DFT results

With hybrid DFT (HSE06), we obtain for Sr$_{2}$PuZrN$_{4}$ in No. 10 a calculated direct band gap of 0.62 eV. Calculations on Fr$_{3}$Cu$_{3}$As$_{2}$ in No. 166 with r2SCAN+rVV10 shifted to the HSE06 gap yield a n(0) of 2.62, an ion-clamped dielectric constant of 6.85, a 589 nm refractive index of 3.08, a birefringence in the long-wavelength limit of 0.095, a birefringence value (Δn) at λ = 589 nm of 0.205 and a direct absorption onset at α = 1 μm⁻¹ of 1.94 eV. Calculations on Sc3Ni4As4 in Immm with DFT (r2SCAN) yield an avg. Im ε$_{inter}$ for λ from 800 to 2500 nm of 23. With DFT (r2SCAN), we obtain for Hf$_{5}$NbSi$_{4}$ in No. 83 an interband ε$_{2}$ at 0.5 eV of 46, an interband ε$_{2}$ at 0.75 eV of 31, an interband ε$_{2}$ at 1 eV of 25, an interband ε$_{2}$ at 1.25 eV of 21, an interband ε$_{2}$ at 1.5 eV of 21 and an interband ε$_{2}$ at 2 eV of 18.